Q: What does HSE06+D3(BJ) give for Zn6Te5S (Cm)?
A: The hole effective mass (harmonic mean over directions) is 0.326 m0, the isotropic shear modulus μ (Hill approximation) is 19.42 GPa, the E_Hill is 48.51 GPa, the highest phonon frequency at q = 0 for the cell used in the calculation is 292.7 1/cm, the enthalpy of mixing ΔH_mix from the R-3m end members ZnTe and ZnS is 15.5 meV/atom and the polycrystalline Poisson's ratio ν (Hill average) is 0.249.

Q: What does vdW-DF-C09 give for Ag2LiInBr2Cl4 (P1) (remark: doubtful)?
A: The hole effective mass (harmonic mean over directions) is 2.139 m0.

Q: What does GGA-PBEsol give for AgInCl3Br (P1) (remark: doubtful)?
A: The hole effective mass (harmonic mean over directions) is 1.635 m0.

Task: estimate the rVV10 result for Ge2STeSe2 (Cm) (remark: doubtful: the gap is so narrow that the bands may be inverted).
Answer: hole effective mass (harmonic mean over directions) 1.475 m0

Q: What does r²SCAN give for In5P2As3 (R3m)?
A: The hole effective mass (harmonic mean over directions) is 0.078 m0.

Q: What does LDA give for the sodium silver thallium chloride Na2AgTlCl6 (R3) (remark: doubtful)?
A: The hole effective mass (harmonic mean over directions) is 1.696 m0.

Task: estimate the r²SCAN result for Au2SnGeBr6 (R-3) (remark: doubtful: the cell's symmetry or starting geometry may have kept it from a lower structure).
Answer: hole effective mass (harmonic mean over directions) 0.267 m0

Task: estimate the r²SCAN result for the zinc gallium hafnium nitride ZnGa2HfN4 (I-42m) (remark: doubtful: two programs disagree under PBEsol).
Answer: hole effective mass (harmonic mean over directions) 1.276 m0